First-principles data

We ran r2SCAN+rVV10 on cubic BAs(111)B covered by hexagonal WSe$_2$(0001) and found that its work of separation is 0.289 J/m^2 and its shortest interatomic distance across the interface is 3.45 Å.
We ran r2SCAN+rVV10 on cubic YN(100) covered by trigonal SrMg$_2$N$_2$(10$\bar{1}$1) and found that its work of separation is 1.41 J/m^2, its shortest interatomic distance across the interface is 2.14 Å and its dipole-induced potential shift at the interface is -0.753 eV.